Calculated properties

4H-silicon carbide, complex of substitutional B on the Si site and substitutional Ga on the Si site (B$_{\mathrm{Si}}$–Ga$_{\mathrm{Si}}$), in its lowest form at each charge by r2SCAN meta-GGA (remark: not checked against measurements) → lowest eigenvalue of the elastic dipole tensor in charge state -1, with the Fermi level at the VBM (positive for lattice expansion) -7.9 eV, middle eigenvalue of the elastic dipole tensor, charge state -1, E$_F$ at the valence band maximum (positive for lattice expansion) -3.1 eV, largest principal value of the elastic dipole tensor in charge state -1 with the Fermi level at the VBM (positive for lattice expansion) 2.0 eV